Al$_{2}$CaTe$_{4}$ (I422), (110) in-plane biaxial strain of +2% by r2SCAN => hole eff. mass (directional harmonic avg.) 0.537 m₀, strain energy 5.481 meV atom⁻¹, average in-plane normal stress (+ tensile, − compressive) 1.344 GPa
monoclinic Ga$_{2}$S$_{3}$ by GLLB-SC => hole eff. mass (directional harmonic avg.) 0.928 m₀
C$_{6}$H$_{4}$BCl$_{3}$N$_{2}$Se (C2/m), 6 GPa by rVV10 => hole eff. mass (directional harmonic avg.) 1.302 m₀
BiCuRb$_{5}$As (R3m) by PBEsol => hole eff. mass (directional harmonic avg.) 1.071 m₀
BiYLa$_{2}$O$_{4}$Te$_{2}$ (Amm2), uniaxially strained by -1% along [010] by r2SCAN => hole eff. mass (directional harmonic avg.) 0.632 m₀, strain energy 0.946 meV atom⁻¹, uniaxial stress (tension positive) -1.352 GPa
HgMgGe$_{2}$P$_{4}$ (I-4), uniaxially strained by -2.4% along [001] by WC => hole eff. mass (directional harmonic avg.) 0.240 m₀
K3NaNb4O12 (Im-3m) by GLLB-SC (remark: doubtful) => hole eff. mass (directional harmonic avg.) 1.763 m₀
CdBaNH (P6$_{3}$mc) by HLE17 => hole eff. mass (directional harmonic avg.) 1.710 m₀, 50th-percentile optical transition energy 4.774 eV
Hf$_{2}$S$_{2}$SeTe (Cm), Cm chemical order, 50% hetero-pairs by r2SCAN+rVV10 (remark: doubtful: the gap is so narrow that the bands may be inverted) => hole eff. mass (directional harmonic avg.) 0.331 m₀
Hf$_{2}$Au$_{4}$Se$_{5}$S (Pm) by TASK => hole eff. mass (directional harmonic avg.) 0.397 m₀, 50th-percentile optical transition energy 3.725 eV
Tl$_{2}$CaSe$_{2}$O$_{8}$ (R-3m) by r2SCAN => hole eff. mass (directional harmonic avg.) 1.865 m₀
Cs2NaScCl6 double perovskite (Fm-3m), +1% biaxial strain in the (001) plane by PBEsol (remark: doubtful) => hole eff. mass (directional harmonic avg.) 1.712 m₀
CdCN$_{2}$ (R-3m) by HSE06 (remark: doubtful) => hole eff. mass (directional harmonic avg.) 0.691 m₀
MgCd2HgS4 (I-42m), +1.6% uniaxial strain along [100] by vdW-DF3-opt2 => hole eff. mass (directional harmonic avg.) 0.357 m₀, strain energy 0.509 meV atom⁻¹, uniaxial stress (tension positive) 0.426 GPa
InRhZrMg (F-43m) by r2SCAN+rVV10 => hole eff. mass (directional harmonic avg.) 0.745 m₀
SnSr$_{2}$O$_{4}$ (P2$_{1}$/c), uniaxially strained by +1.6% along [010] by r2SCAN (remark: doubtful) => hole eff. mass (directional harmonic avg.) 3.824 m₀